Calculated properties

At the rev-vdW-DF2 level, the reaction Ta(CH$_{3}$)$_{3}$Cl$_{2}$* + H* -> Ta(CH$_{3}$)$_{2}$Cl$_{2}$* + CH$_{4}$* on silicon-terminated TaSi$_{2}$(10$\bar{1}$2) precovered with 13.8 H/nm² (cell cross-section 1.53 nm^2) (remark: this method missed its lab check on clean surfaces' barriers; the surface itself rearranges; the layer rearranges into a higher form than its reference, and a lower one may exist) shows an activation barrier with respect to the separately adsorbed reactants of 1.28 eV.
According to rev-vdW-DF2, the reaction Ru(CO)4* + O* → Ru(CO)3* + CO2* on Ru(0001) precovered with 10.1 O per nm² (1.59 nm² cell) (remark: this method missed its lab check on clean surfaces' barriers; a ligand is bound by another atom than usual; the barrier may be too high, as the path starts above the reactants' lowest state; the barrier may be too low, as DFT didn't follow the whole path; DFT didn't follow the whole path) has an activation barrier with respect to the separately adsorbed reactants of 2.20 eV.
According to RPBE//rev-vdW-DF2, the reaction Ti(N(CH3)2)3(Cp)* + H* → Ti(N(CH3)2)3* + CpH* on Si-terminated C54-TiSi2(111) precovered with 13.2 H per nm² (cell cross-section 1.82 nm^2) (remark: the surface itself rearranges; the layer rearranges into a lower form than its reference; the layer has a lower arrangement that the search missed; the search may have missed a lower arrangement of the layer; may include a further rebuilding of the surface; the barrier may be too low, as DFT didn't follow the whole path; only an estimate, as no saddle converged) has an activation barrier with respect to the separately adsorbed reactants of 1.51 eV.
According to RPBE//rev-vdW-DF2, the reaction cyclo[CCH(O)CH2CH2CHCHCH2CH2]* + O* → cyclo[CCH(O)CH2CH2CCHCH2CH2]* + OH* on Ir(100) has an activation barrier with respect to the separately adsorbed reactants of 1.31 eV.
According to RPBE//rev-vdW-DF2, the reaction of adsorbed Zn(C$_{2}$H$_{5}$)$_{2}$ with adsorbed WOF$_{4}$ to form adsorbed Zn(C$_{2}$H$_{5}$)$_{2}$F and WOF$_{3}$ on W(110) (remark: only an estimate, as no saddle converged; further bonds break past the saddle) has an activation barrier with respect to the separately adsorbed reactants of 2.48 eV.
According to RPBE//rev-vdW-DF2, the reaction CuI* + H* → Cu* + HI* on Al/Cu-terminated θ-CuAl2(101) (remark: only an estimate, as no saddle converged) has an activation barrier with respect to the separately adsorbed reactants of 1.59 eV.
At the optB88-vdW//rev-vdW-DF2 level, the reaction HfCp2Cl2* + H* → HfCpCl2* + CpH* on Si-terminated HfSi(210) (axes b < c < a) (remark: the same calculation in rev-vdW-DF2 missed its lab check; the path may rise further; a lower path, on which other bonds change too, may exist; only an estimate, as no saddle converged) shows an activation barrier with respect to the separately adsorbed reactants of 1.37 eV.
According to optB88-vdW//rev-vdW-DF2, the reaction Rh(acac)(CO)2* + O* → Rh(CO)2* + CH3C(O)2CHC(CH3)O* on Rh(100) (acac: acetylacetonate) (remark: the same calculation in rev-vdW-DF2 missed its lab check; only an estimate, as no saddle converged) has an activation barrier with respect to the separately adsorbed reactants of 2.65 eV.